Computed values

bare TiN(100) vs. amorphous SiO<sub>2</sub> (4.1 OH nm⁻²), initial uptake of (1-ethyl-1,4-cyclohexadiene)(ethylbenzene)ruthenium after the inhibitor 3-hexyne (100 Pa; a full layer wherever it stays), p<sub>precursor</sub> = 10 Pa by transition-state theory on r2SCAN+rVV10 (no better than guessing on published processes) (remark: this method missed its lab check on sticking probabilities; first steps on ideal surfaces, not a film's selectivity; one patch of a glass that a learned potential made; the limits are for a further step that takes 1 s or no time; the reference surface relaxed to a lower form; the slab has a lower form; this approach missed its lab check on selectivity; uptake on SiO2 is rough; uptake on TiN(100) may be too low) => lower-bound estimate of the decadic logarithm of the uptake-rate ratio of TiN(100) to SiO<sub>2</sub> at 150 °C -43.9, lower-bound estimate of the decadic logarithm of the uptake-rate ratio of TiN(100) to SiO<sub>2</sub> at 250 °C -36.2, lower-bound estimate of the decadic logarithm of the uptake-rate ratio of TiN(100) to SiO<sub>2</sub> at 350 °C -30.5, log10(r_TiN(100)/r_SiO<sub>2</sub>) upper bound (150 °C) -39.5, log10(r_TiN(100)/r_SiO<sub>2</sub>) upper bound (250 °C) -29.0, log10(r_TiN(100)/r_SiO<sub>2</sub>) upper bound (350 °C) -22.9